Calculated properties

## InAl2NP2 [Imm2, orthorhombic]
r²SCAN results
ΔEf: -0.69 eV/atom

## CuAl2AsS2 [I-4m2, tetragonal]
HSE06 results
ΔEf: -0.83 eV/atom

## LaAgGaIn [F-43m, cubic]
r²SCAN results
ΔEf: -0.43 eV/atom

## wurtzite-derived Mg2SbN3
PET-MAD-S 1.6 (machine-learned potential) results
ΔEf: -0.55 eV/atom

## SrZrO2S [P4mm, tetragonal]
HSE06 results
remark: doubtful: it includes the strain energy of another functional's geometry
ΔEf: -3.01 eV/atom

## CuGePS [R3m]
WC results
ΔEf: -0.24 eV/atom

## Cs2PbBr4 [C2/m, monoclinic]
GGA-PBEsol results
ΔEf: -1.56 eV/atom

## Sn5SSe3Te [R3m, rhombohedral]
GGA-PBEsol results
ΔEf: -0.42 eV/atom